vdW-DF3-opt2 predicts that Sr4Mg3 (P6/mmm) has a density of states within about 0.4 eV of the Fermi level of 1.127 states/eV per atom. PBEsol predicts that v_Sr^0 (site 2 of 2) in SrBiO3 (R3) (30-atom supercell, referenced to the pure elements) (remark: doubtful: the cell isn't fully relaxed) has a defect formation energy of 7.24 eV. r2SCAN predicts that InAlPo2 (I4/mcm) has an energy of formation of -0.27 eV per atom. r2SCAN predicts that Li_Pd (site 4 of 4) in Zr2Pd9Zn (P4/mmm) (sublattice concentration 1/36) has a density of states within about 0.4 eV of the Fermi level of 0.394 states/eV per atom.